Ti3Ru5B2 in P4/mbm by r2SCAN → bulk modulus B 259 GPa